DFT results

NbRuSr2O6 in P4/mmm, tetragonal, +1.6% biaxial (110) strain at constant perpendicular cell length by SevenNet-0 (machine-learned potential) => strain energy Es 7.147 meV/atom, mean in-plane normal stress in the tension-positive convention 5.232 GPa
NaSbHf2O6 in I-42m, tetragonal by DFT-PBEsol => V/N 12.8 Å^3/atom
CoMn3N in R3m, rhombohedral by DFT-PBE => V/N 10.9 Å^3/atom
Ge2As2STe4 in R3m, rhombohedral, biaxially strained by +2% in the (0001) plane by rev-vdW-DF2 => unit-cell edge length a 4.111 Å, c 50.22 Å, crystallographic density Dx 5.675 g/cm3, average nearest-neighbor distance 2.806 Å, min. As–1NN distance 2.847 Å, distance from As to its farthest first-shell neighbor 3.045 Å
ZrSi3O8 in C2, monoclinic, under +1.5% shear between [010] and [100] by HSE06@PBE => theoretical VBM–CBM gap 6.93 eV
tetragonal rutile stannic oxide, biaxially strained by +1.5% in the (001) plane by RPBE => minimum optical phonon frequency ω_min at the Γ point (imaginary modes negative) 123.0 1/cm
ReSSe in P-6m2 by PBE+D3(BJ) => V/N 17.8 Å^3/atom
HfSTe in P3m1, trigonal by PBE+rVV10L => theoretical VBM–CBM gap 0.00 eV